Simulation summary

the gas-phase ligand exchange ScHBr2 + BH3 → ScH2Br + BH2Br by collision-limit rate theory on CCSD(T)//ωB97X-D3(BJ) (remark: not checked against measurements; no saddle was found, and the real rate may be far lower; the pair may be trapped as a complex) → upper bound on log10 k_HPL at 100 °C (k in cm³/molecule/s) -29.0, upper bound on log10 k_HPL at 200 °C (k in cm³/molecule/s) -24.6, upper bound on log10 k_HPL at 300 °C (k in cm³/molecule/s) -21.7, upper bound on log10 k_HPL at 400 °C (k in cm³/molecule/s) -19.7
gas-phase protolysis ScCp2Cl + CH3CH2OH → Sc(CH3CH2O)Cp2 + HCl by collision-limit rate theory on ωB97M-V//ωB97X-D3(BJ) (remark: this method missed its lab check on rates; no saddle was found, and the real rate may be far lower) → upper bound on log10 k_HPL at 100 °C (k in cm³/molecule/s) -18.3, upper bound on log10 k_HPL at 200 °C (k in cm³/molecule/s) -16.8, upper bound on log10 k_HPL at 300 °C (k in cm³/molecule/s) -15.8, upper bound on log10 k_HPL at 400 °C (k in cm³/molecule/s) -15.1
the gas-phase oxidative addition Rh(EtCp) + HI → RhH(EtCp)I by collision theory for hard spheres 5 Å across (remark: not checked against measurements; no saddle was found, and the real rate may be far lower; needs a change of spin, so may be far slower; may be far slower at low pressure) → upper limit of log10 of the reaction rate constant in cm³ per molecule per second (S = 0 pathway, 100 °C, P → ∞) -9.6, upper limit of log10 of the reaction rate constant in cm³ per molecule per second (S = 0 pathway, 200 °C, P → ∞) -9.5, upper limit of log10 of the reaction rate constant in cm³ per molecule per second (S = 0 pathway, 300 °C, P → ∞) -9.5, upper limit of log10 of the reaction rate constant in cm³ per molecule per second (S = 0 pathway, 400 °C, P → ∞) -9.5
gas-phase protolysis Cu(P(CH3)3)(acac) + HI → Cu(P(CH3)3)I + Hacac, Hacac: acetylacetone (enol), acac: acetylacetonate by collision theory for hard spheres 5 Å across (remark: not checked against measurements; no saddle was found, and the real rate may be far lower) → upper bound on log10 k_HPL at 100 °C (k in cm³/molecule/s) -9.6, upper bound on log10 k_HPL at 200 °C (k in cm³/molecule/s) -9.6, upper bound on log10 k_HPL at 300 °C (k in cm³/molecule/s) -9.5, upper bound on log10 k_HPL at 400 °C (k in cm³/molecule/s) -9.5
homogeneous gas reaction in which Hf(CH3O)4 and Zn(C2H5)2 swap ligands to yield Hf(C2H5)(CH3O)3 and Zn(C2H5)(CH3O) by collision-limit rate theory on ωB97M-V//ωB97X-D3(BJ) (remark: not checked against measurements; no saddle was found, and the real rate may be far lower) → upper bound on log10 k_HPL at 100 °C (k in cm³/molecule/s) -23.2, upper bound on log10 k_HPL at 200 °C (k in cm³/molecule/s) -19.9, upper bound on log10 k_HPL at 300 °C (k in cm³/molecule/s) -17.8, upper bound on log10 k_HPL at 400 °C (k in cm³/molecule/s) -16.3
homogeneous gas reaction in which HfH2I2 and SiH4 swap ligands to yield HfH3I and SiH3I by collision-limit rate theory on CCSD(T)//ωB97X-D3(BJ) (remark: not checked against measurements; no saddle was found, and the real rate may be far lower; a second search found a slower path, over a saddle) → upper bound on log10 k_HPL at 100 °C (k in cm³/molecule/s) -27.8, upper bound on log10 k_HPL at 200 °C (k in cm³/molecule/s) -23.7, upper bound on log10 k_HPL at 300 °C (k in cm³/molecule/s) -21.0, upper bound on log10 k_HPL at 400 °C (k in cm³/molecule/s) -19.1
the gas-phase ligand exchange ScH2Br + SiH4 → ScH3 + SiH3Br by collision-limit rate theory on r2SCAN-D4//ωB97X-D3(BJ) (remark: not checked against measurements; no saddle was found, and the real rate may be far lower) → upper bound on log10 k_HPL at 100 °C (k in cm³/molecule/s) -31.0, upper bound on log10 k_HPL at 200 °C (k in cm³/molecule/s) -26.4, upper bound on log10 k_HPL at 300 °C (k in cm³/molecule/s) -23.4, upper bound on log10 k_HPL at 400 °C (k in cm³/molecule/s) -21.3
the gas-phase ligand exchange HfH3F + BH3 → HfH4 + BH2F by collision-limit rate theory on ωB97M-V//ωB97X-D3(BJ) (remark: not checked against measurements; no saddle was found, and the real rate may be far lower; the pair may be trapped as a complex) → upper bound on log10 k_HPL at 100 °C (k in cm³/molecule/s) -23.8, upper bound on log10 k_HPL at 200 °C (k in cm³/molecule/s) -20.7, upper bound on log10 k_HPL at 300 °C (k in cm³/molecule/s) -18.7, upper bound on log10 k_HPL at 400 °C (k in cm³/molecule/s) -17.3